Calculated properties

r²SCAN gives Ni7Sn intermetallic [Fm-3m, no. 225] an electronic density of states near the Fermi level (within about 0.2 eV) of 0.965 states/eV per atom, a spin polarisation near the Fermi level of -66.15 % and a max. atomic spin moment ms of 0.851 Bohr magnetons.

GAM predicts that NaMnAs2 (sodium manganese arsenide) [I4/mmm, no. 139] (under an applied pressure of 1.5 GPa) has an electronic density of states near the Fermi level (within about 0.2 eV) of 0.422 states/eV per atom and a max. atomic spin moment ms of 3.209 Bohr magnetons.

PBEsol predicts that NiAgCo3 intermetallic [Cm, no. 8] has an electronic density of states near the Fermi level (within about 0.2 eV) of 0.863 states/eV per atom, a spin polarisation near the Fermi level of -64.64 % and a max. atomic spin moment ms of 1.755 Bohr magnetons.

PBEsol+SOC predicts that NbCoCu4 intermetallic [F-43m, no. 216] (constrained to the NbIrCu4 lattice) has an electronic density of states near the Fermi level (within about 0.2 eV) of 0.425 states/eV per atom, a max. atomic spin moment ms of 0.423 Bohr magnetons and a maximum magnitude of the site-projected orbital moment of 0.029 Bohr magnetons.

HSE06 predicts that Si3C2 [I-4m2, no. 119] has an electronic density of states near the Fermi level (within about 0.2 eV) of 0.260 states/eV per atom.

optB88-vdW gives Sr2ReRhO6 [R-3] an electronic density of states near the Fermi level (within about 0.2 eV) of 0.563 states/eV per atom, a spin polarisation near the Fermi level of 54.14 % and a max. atomic spin moment ms of 0.903 Bohr magnetons.

r²SCAN+rVV10 predicts that MnCo4Al2Cd intermetallic [Pmmm, no. 47] (constrained to the MnCo4Al2In lattice) has an electronic density of states near the Fermi level (within about 0.2 eV) of 0.535 states/eV per atom, a spin polarisation near the Fermi level of 3.90 % and a max. atomic spin moment ms of 3.138 Bohr magnetons.

PBEsol gives Ir3Rh3Al2 intermetallic [Pmmm, no. 47] an electronic density of states near the Fermi level (within about 0.2 eV) of 0.965 states/eV per atom.

LDA predicts that NiAs-type ScTe (-1.5% (10-10) biaxial strain) has an electronic density of states near the Fermi level (within about 0.2 eV) of 0.774 states/eV per atom, an elastic strain energy of 4.642 meV/atom and an average in-plane stress (tensile positive) of -2.005 GPa.

PBEsol predicts that Zr2PdCu [P4/mmm] (+2% uniaxial strain along [110], other dimensions held) has an electronic density of states near the Fermi level (within about 0.2 eV) of 1.081 states/eV per atom, a Fermi velocity averaged over the Fermi surface of 3.412 10⁵ m/s, an elastic strain energy of 3.996 meV/atom and a longitudinal stress in uniaxial tension (+) or compression (−) of 3.725 GPa.

HSE06+D3(BJ) predicts that Mo2PtSe4Te2 [P-6m2, no. 187] has an electronic density of states near the Fermi level (within about 0.2 eV) of 0.204 states/eV per atom.

r²SCAN predicts that V3Zn2 intermetallic [I4/mmm, no. 139] (+1.5% strain along [110], no Poisson relaxation) has an electronic density of states near the Fermi level (within about 0.2 eV) of 0.657 states/eV per atom, an elastic strain energy of 1.809 meV/atom and a longitudinal stress in uniaxial tension (+) or compression (−) of 2.796 GPa.

SCAN gives WMoSi2C4 [P3m1, no. 156] an electronic density of states near the Fermi level (within about 0.2 eV) of 0.414 states/eV per atom.

PBEsol predicts that Gd2CoAl4Pb2 intermetallic [I4/mmm, no. 139] has an electronic density of states near the Fermi level (within about 0.2 eV) of 0.376 states/eV per atom, a spin polarisation near the Fermi level of -35.16 % and a max. atomic spin moment ms of 6.782 Bohr magnetons.

AM05 gives Hf3B2N [P-3m1, no. 164] (uniaxial strain ε = +1.2% along [0001]) an electronic density of states near the Fermi level (within about 0.2 eV) of 0.296 states/eV per atom.

r²SCAN gives Ru3AgCu4 [Cm] an electronic density of states near the Fermi level (within about 0.2 eV) of 0.726 states/eV per atom.